Computed values

crystal & space group & case & functional & remark & result \\
\hline
palladium copper silver bromide Pd2CuAgBr12 & C2/m, no. 12 & - & DFT (LDA) & - & formation energy -0.6 eV per atom \\
nickel selenide NiSe & R-3m, no. 166 & nanosheet, layer count 4 & DFT (LDA) & - & density of states within about 0.2 eV of the Fermi level 0.756 states/eV per atom \\
Hf-Zr-Co-Al compound Hf3Zr3CoAl2 & P-62m, no. 189 & - & DFT-PBEsol & - & reflectance at 589 nm 57.59 %; refractive index at 589 nm 3.097; extinction coefficient at 589 nm 3.526; refractive index at 193 nm 1.294; extinction coefficient at 193 nm 2.092 \\
Y-Pd-Zn compound YPdZn & P-62m, no. 189 & (10-10) surface, 18.7 Å slab & vdW-DF3-opt2 & doubtful: it includes the strain energy of another functional's geometry & surface energy 1.5 J/m² \\
La-Ir-Pt compound La3IrPt2 & C2/m, no. 12 & silver substitutional on platinum (site 2 of 2), substitution level 1/12 & mBEEF & doubtful: it includes the strain energy of another functional's geometry & substitution energy 2.1 eV \\
Zr-Mn-Rh compound ZrMnRh2 & Fm-3m, no. 225 & neutral antisite rhodium on the zirconium sublattice, 32 atoms/cell & DFT-PBEsol & - & density of states within about 0.4 eV of the Fermi level 0.559 states/eV per atom; spin polarisation near the Fermi level 3.60 %; net spin moment of the cell 36.87 μB; largest spin moment on one atom 3.884 μB \\
Al3 As1 In4 Sb6 & P1, no. 1 & neutral antisite arsenic on the indium sublattice (site 3 of 4), 28 atoms/cell & DFT (LDA) & - & theoretical gap between filled and empty levels 0.090 eV \\
V2Ru5Ir & Amm2 & neutral Ru-on-V antisite (site 2 of 2), 32-atom cell & hybrid DFT (HSE06) & - & density of states within about 0.4 eV of the Fermi level 0.844 states/eV per atom \\
L12 Ni3Al & - & neutral nickel-site vacancy, 32 atoms/cell & DFT (r2SCAN) & - & mean outward shift of the defect site's first shell of neighbours -0.019 Å; largest shift of a host atom 0.048 Å \\
ordered TaW4.5Mo0.5 & P-3m1, no. 164 & (10-10) surface, 11.6 Å slab & hybrid DFT (HSE06) & - & density of states within about 0.2 eV of the Fermi level 0.376 states/eV per atom \\
cesium lanthanum silver iodide Cs2LaAgI6 & P-3m1, no. 164 & (10-10) surface, 21.7 Å slab & DFT-PBEsol & - & ionization energy 5.1 eV \\
Ti-Fe compound Ti2Fe & I4/mmm, no. 139 & (110) surface, 8.3 Å slab & rMS-RPBEl & doubtful: it includes the strain energy of another functional's geometry & surface energy 2.1 J/m² \\
Mo-Pt compound MoPt5 & P-62m, no. 189 & (10-10) surface, 8.3 Å slab & DFT (r2SCAN) & - & mean distance to the nearest neighbour 2.686 Å; distance between the film's outermost nuclei 6.762 Å; shortest distance between two atoms 2.652 Å \\
Ti8CN4 & P-4m2 & W substituting for Ti (site 1 of 4), 1 in 16 & DFT (LDA) & - & density of states within about 0.4 eV of the Fermi level 0.559 states/eV per atom \\
ε-Fe5Al8 & - & arsenic substitutional on aluminum (12-fold site), substitution level 1/16 & BEEF-vdW & - & density of states within about 0.4 eV of the Fermi level 0.589 states/eV per atom; spin polarisation near the Fermi level -46.67 %; net spin moment of the cell 15.8 μB; largest spin moment on one atom 1.974 μB \\
Br1 Cs1 F6 & R-3m, no. 166 & chlorine substitutional on bromine, substitution level 1/4 & DFT (LDA) & doubtful: it includes the strain energy of another functional's geometry & substitution energy 2.1 eV \\